First-principles data

| crystal | symmetry | system | method | remark | result |
|---|---|---|---|---|---|
| zirconium monosilicide | Cmmm, no. 65 | using the NbSi cell parameters | DFT-r2SCAN | - | mean distance to the closest neighbouring atom 2.590 Å; mean bond length between the Zr site and its 12 nearest neighbours 2.845 Å |
| Ag₂AuCa₂Ni₇ | Pm, no. 6 | - | MACE-MPA-0 (machine-learned potential) | - | bulk modulus B 101 GPa |
| La₂PbSe₃ | P3̄m1, no. 164 | - | vdW-DF3-opt2 | - | D(E) averaged from about 0.2 eV below to about 0.2 eV above EF 0.456 states/eV per atom |
| Co₂NiPt₂ | R3m, no. 160 | - | DFT-r2SCAN | - | volume 13.1 Å^3/atom |
| Nb₃Pt₂Si₄Ta | Cm, no. 8 | using the TaNb₃Ni₂Si₄ cell parameters | DFT-HSE06 | - | calculated Eg 0.00 eV |
| FeNi₅ | P4/mmm, no. 123 | - | DFT-PBEsol | - | isotropic aggregate VS 3.395 km s⁻¹; ΘD (elastic) 515.0 K |
| Sn2InTe4 | P2/m | - | MACE-MPA-0 (machine-learned potential) | - | lowest zone-centre optic mode frequency (negative when imaginary) 27.88 cm-1 |
| Ta4MoFe3 | I4/mmm | - | DFT-r2SCAN | doubtful: it includes the strain energy of another functional's geometry | heat of formation -0.04 eV atom⁻¹ |